Simulation summary

r2SCAN gives BaRh<sub>6</sub>As<sub>4</sub> [No. 187] a reflectance at 450 nm of 52 %, a reflectance at 550 nm of 55 %, a reflectance at 633 nm of 51 % and a reflectance at 650 nm of 52 %.
r2SCAN gives Er2Co3Ga9 [Cmcm] a shortest Co–Ga bond length of 2.46 Å and a shortest Er–Ga bond length of 2.93 Å.